Calculated properties

formula  symmetry  system  method  remark  result
Cu3CdO4  P3m1  -  DFT-r2SCAN  -  density of states within about 0.4 eV of the Fermi energy 0.636 states/eV per atom; spin polarization around the Fermi energy -72.04 %; largest on-site spin moment 0.633 Bohr magnetons
Si4GeC2Sn  Cm  -  rev-vdW-DF2  -  density of states within about 0.4 eV of the Fermi energy 0.123 states/eV per atom
ordered W0.5Mo0.5N  P3m1  -  DFT (LDA)  -  density of states within about 0.4 eV of the Fermi energy 0.412 states/eV per atom
Lu8Te  P-62m  -  DFT-r2SCAN  -  density of states within about 0.4 eV of the Fermi energy 0.891 states/eV per atom
γ-TiAl  P4/mmm  Zr substituting for Ti, 25% Zr  DFT-PBE  -  density of states within about 0.4 eV of the Fermi energy 0.845 states/eV per atom
IrLaSi3  I4mm  -  AM05  -  density of states within about 0.4 eV of the Fermi energy 0.319 states/eV per atom
PtGeSb2Te5  P3m1  neutral Sb vacancy defect (site 2 of 2), periodic cell with 36 atoms  rev-vdW-DF2  -  density of states within about 0.4 eV of the Fermi energy 0.479 states/eV per atom
RhRu3  Pm-3m  -  DFT-PBEsol  -  density of states within about 0.4 eV of the Fermi energy 1.018 states/eV per atom; Hill-averaged shear modulus G_H 220.1 GPa; E_VRH 541.5 GPa; maximum phonon frequency at Γ (simulation cell) 181.9 1/cm; VRH Poisson's ratio 0.230; polycrystalline longitudinal sound velocity 7.058 km/s
ordered InAs0.2Sb0.8  R3m  Sb-site Te (site 3 of 4), Te doping level: 25%  rSCAN  -  density of states within about 0.4 eV of the Fermi energy 0.252 states/eV per atom
Li2AuAlAs2  R3m  -  PBE+D3(BJ)  -  density of states within about 0.4 eV of the Fermi energy 0.121 states/eV per atom
Nb3Zr2HfN6  Pm  -  DFT-PBEsol  -  density of states within about 0.4 eV of the Fermi energy 0.326 states/eV per atom
AgCuAl2  Pmm2  In substituting for Ag, 12.5% In  DFT-PBE  -  density of states within about 0.4 eV of the Fermi energy 0.311 states/eV per atom
Sn2NbS6  P-3m1  S-site As (site 3 of 3), substitution level 1/24  DFT (LDA)  -  density of states within about 0.4 eV of the Fermi energy 0.226 states/eV per atom
rocksalt ZrN  -  Zr-site Pb, substitution level 1/16  WC  -  density of states within about 0.4 eV of the Fermi energy 0.302 states/eV per atom
Bi3Se4  R-3m  Bi-site Pb (site 1 of 2), substitution level 1/12  PBE+D3  doubtful  density of states within about 0.4 eV of the Fermi energy 0.296 states/eV per atom
WN  P6_3/mmc  -  RPBE  -  density of states within about 0.4 eV of the Fermi energy 0.339 states/eV per atom
fcc Au  -  -  PBE+D3(BJ)  doubtful  density of states within about 0.4 eV of the Fermi energy 0.351 states/eV per atom
PtTiSe4  P-3m1  -  DFT-PBE  -  density of states within about 0.4 eV of the Fermi energy 0.305 states/eV per atom
Fe2O3  R-3c  neutral interstitial Li atom, periodic cell with 40 atoms  rSCAN  -  density of states within about 0.4 eV of the Fermi energy 0.684 states/eV per atom; spin polarization around the Fermi energy -14.12 %; net magnetic moment of the simulation cell (spin only) 55.13 Bohr magnetons; largest on-site spin moment 3.471 Bohr magnetons
WTi3C2  Ima2  neutral C vacancy defect (next to 4 Ti and 2 W), periodic cell with 24 atoms  DFT-r2SCAN  -  density of states within about 0.4 eV of the Fermi energy 0.616 states/eV per atom
Zr2Ti2C3N  R3m  Nb substituting for Ti (next to 6 C), 25% Nb  DFT-PBEsol  -  density of states within about 0.4 eV of the Fermi energy 0.248 states/eV per atom
B2 MgAu  Pm-3m  neutral Au vacancy, 32-atom cell  DFT-PBE  -  density of states within about 0.4 eV of the Fermi energy 0.292 states/eV per atom
Cd3CaGe  P4/nmm  -  revPBE+D3(BJ)  -  density of states within about 0.4 eV of the Fermi energy 0.404 states/eV per atom
Ta2Si  Ibam  Ta-site Nb, doped with 25% niobium and biaxially strained by -1% in the (100) plane  DFT (LDA)  -  density of states within about 0.4 eV of the Fermi energy 0.615 states/eV per atom